Relaxed structures from a DFT study of Hf at the coincidence interface of Mo(110) with Al-terminated α-Al2O3(0001)

They can include metastable forms and reference structures, such as a clean host or a free molecule. Learned potentials proposed many of the starting structures, and made any amorphous part.

A slab (Al32HfMo70O48), relaxed in r2SCAN with the first 27 atoms held:
151
Lattice="6.3667 5.1451 0 -5.4572 7.7176 0 0 0 35.6" pbc="T T F"
O 1.099 3.025 13.116
O 5.239 6.445 13.091
O 0.149 11.355 13.106
O -1.373 4.248 13.217
O 3.167 4.872 13.168
O 0.704 5.77 13.162
O -1.648 6.896 13.197
O 2.981 7.551 13.239
O -4.165 8.044 13.21
O 0.429 8.667 13.195
O -2.083 9.647 13.171
O 2.474 10.257 13.258
Al -0.515 2.808 13.738
Al 4.003 3.462 13.732
Al 1.34 7.282 13.739
Al -3.272 6.664 13.76
Mo 2.335 2.534 16.026
Mo -1.256 5.036 15.988
Mo 1.412 5.126 16.042
Mo -4.881 7.73 16.048
Mo 3.264 7.663 15.986
Mo 2.358 10.253 16.019
Mo 4.191 5.142 16.103
Mo -2.11 7.685 16.119
Mo 0.545 7.733 16.233
Mo -0.348 10.283 16.15
Mo -0.367 2.527 16.312
Al 1.684 4.624 6.509
Al 6.235 5.263 6.499
Al -1.047 8.481 6.503
Al 3.499 9.127 6.513
O 2.569 3.195 6.646
O 0.497 1.674 6.663
O 0.028 4.401 6.686
O 4.578 5.042 6.675
O -2.232 5.534 6.676
O 2.314 6.181 6.668
O -0.164 7.057 6.664
O 4.385 7.702 6.652
O -2.702 8.254 6.682
O 1.844 8.899 6.693
O -0.41 10.032 6.669
O 1.659 11.553 6.659
Al 4.071 3.538 7.547
Al -0.478 2.894 7.552
Al -3.206 6.753 7.562
Al 1.34 7.395 7.565
Al 1.954 1.799 7.813
Al -0.776 5.657 7.824
Al 3.773 6.303 7.812
Al 1.044 10.157 7.825
O 0.932 3.061 8.834
O -1.36 4.055 8.81
O 3.188 4.698 8.788
O 0.764 5.971 8.831
O 5.309 6.617 8.819
O -4.088 7.906 8.8
O 0.462 8.55 8.821
O -1.965 9.823 8.825
O 2.583 10.464 8.842
O 0.022 11.415 8.838
O -1.801 6.913 8.855
O 2.75 7.563 8.852
Al 1.613 4.587 9.693
Al 6.155 5.235 9.692
Al -1.126 8.442 9.714
Al 3.429 9.084 9.719
Al -0.458 2.836 10.156
Al 4.092 3.468 10.152
Al -3.196 6.685 10.168
Al 1.35 7.337 10.167
O 0.399 1.43 10.992
O 2.493 3.373 11.015
O 0.218 4.382 11.002
O 4.761 5.015 10.981
O 2.218 5.961 11.027
O -0.249 7.217 11.049
O 4.309 7.889 11.042
O -2.524 8.224 11.027
O -0.528 9.782 11.023
O 1.581 11.708 11.043
O -2.349 5.306 11.06
O 2.038 8.868 11.051
Al 1.915 1.78 11.989
Al -0.788 5.644 12.014
Al 3.77 6.29 11.986
Al 1.005 10.122 12.014
Al 1.652 4.528 12.254
Al 6.171 5.154 12.259
Al -1.102 8.386 12.297
Al 3.473 9.05 12.307
Mo 1.488 1.246 18.242
Mo -2.201 3.847 18.224
Mo 3.263 3.834 18.204
Mo -3.073 6.404 18.199
Mo 2.372 6.411 18.225
Mo 0.57 11.551 18.218
Mo 0.565 3.856 18.264
Mo -0.364 6.394 18.251
Mo 5.074 6.385 18.288
Mo -1.282 9.002 18.267
Mo 1.492 8.981 18.256
Mo -0.354 2.55 20.478
Mo 2.371 2.549 20.485
Mo -1.272 5.119 20.47
Mo 1.466 5.121 20.472
Mo 4.19 5.119 20.476
Mo -4.893 7.691 20.479
Mo -2.171 7.692 20.484
Mo 0.555 7.694 20.481
Mo 3.282 7.701 20.485
Mo -0.359 10.272 20.465
Mo 2.372 10.272 20.48
Mo 1.46 1.258 22.702
Mo -2.168 3.838 22.703
Mo 0.556 3.838 22.71
Mo 3.298 3.837 22.707
Mo -3.08 6.409 22.707
Mo -0.351 6.419 22.704
Mo 2.369 6.411 22.7
Mo 5.102 6.402 22.704
Mo -1.271 8.985 22.717
Mo 1.453 8.987 22.711
Mo 0.566 11.551 22.713
Mo -0.34 2.542 24.927
Mo 2.379 2.551 24.942
Mo -1.264 5.135 24.938
Mo 1.466 5.131 24.918
Mo 4.196 5.121 24.89
Mo -4.91 7.677 24.936
Mo -2.165 7.7 24.945
Mo 0.544 7.703 24.92
Mo 3.282 7.689 24.912
Mo 2.374 10.269 24.942
Mo -0.353 10.269 24.974
Mo 2.354 6.404 27.039
Mo 1.501 1.242 27.148
Mo -2.148 3.823 27.105
Mo 3.265 3.831 27.138
Mo -0.378 6.435 27.138
Mo 0.536 11.574 27.091
Mo 0.561 3.867 27.179
Mo -3.089 6.378 27.204
Mo 5.126 6.398 27.176
Mo -1.27 8.952 27.177
Mo 1.484 8.978 27.212
Mo 2.322 2.545 29.009
Mo -0.293 2.577 29.144
Mo 2.479 10.219 29.142
Mo -1.364 4.952 29.167
Hf 3.268 7.598 29.31
